Computed values

crystal & symmetry & theory & calculated band gap [eV] \\
\hline
InSbTe$_3$ & No. 160 & r2SCAN+rVV10 & 0.0 \\